DFT results

compound; symmetry; system; functional; remark; result; expt.
ordered Zn0.75Cd0.25Se; I-42m; -; PBE+D3(BJ); -; average volume per atom 22.2 Å3/atom; -
Ir2P (111); Fm-3m; 9.7 Å film; r²SCAN+rVV10; -; N(E) within ~0.2 eV of EF 0.306 states/eV per atom; -
Mg2SSe; R-3m; (11-20) surface, 7.5 Å film; MACE-MPA-0 (machine-learned potential); -; surface energy σ 0.61 J/m2; -
delafossite PtCoO2 (11-20); -; 5.6 Å film; DFT (PBEsol); -; surface energy σ 1.91 J/m2; -
ordered Ga0.5Al0.375In0.125N; R-3m; -; DFT (PBE); doubtful; hole effective mass mh* harmonically averaged over directions 0.472 mₑ; -
In2CS (11-20); P3m1; 3.8 Å film; HSE03; -; calculated minimum direct band gap 2.118 eV; -
Al6Te3SeS2; -; freestanding sheet; HSEsol; -; calculated bandgap 1.97 eV; -
TaW7N8; Pm; neutral vacancy on the W sublattice (site 2 of 7), 32-atom cell; DFT-LDA; -; N(E) within ~0.4 eV of EF 0.395 states/eV per atom; -
CoNi; Pmmn; -; MEAM (force field); -; average volume per atom 11.0 Å3/atom; -
Li2CuMoWO8; P1; neutral vacancy on the Li sublattice (site 1 of 2), 26-atom cell, from the pure elements; DFT (r2SCAN); -; defect formation energy 4.98 eV; -
gamma-SnF2 (001); P4_12_12; 6.1 Å film; DFT-LDA; -; E_vac − E_VBM 6.01 eV; -
Cs5RbCl6; P-3m1; neutral vacancy on the Cs sublattice (site 1 of 3), 36-atom cell, from the pure elements; MACE-MPA-0 (machine-learned potential); -; defect formation energy 3.11 eV; -
HfSn3S8; Cm; Sb replacing Sn (site 3 of 3), 1 in 6; r²SCAN+D3(BJ); -; "a 24.58 Å; unit-cell parameter b 3.648 Å; lattice constant c 6.381 Å; average bond length at the dopant site (6 nearest neighbors) 2.608 Å; atomic volume change ΔΩ/Ω0 0.111 %"; -
hcp Au; P63/mmc; (0001) surface, 7.2 Å film; DFT (PBE); doubtful: the k-mesh, or the interpolation on it, may be too coarse; surface energy σ 0.66 J/m2; Au (Fm-3m): mean surface energy 1.39 J/m² (at the melting point)
CoCuAs4; P-1; -; PET-OMat-S (machine-learned potential); -; E_form -0.05 eV/atom; -
GaAlTe2; P3m1; -; PET-MAD-S 1.6+D3(BJ) (machine-learned potential); -; "single-crystal elastic constant C44 8.93 GPa; polycrystalline Poisson's ratio ν (Hill average) 0.228"; -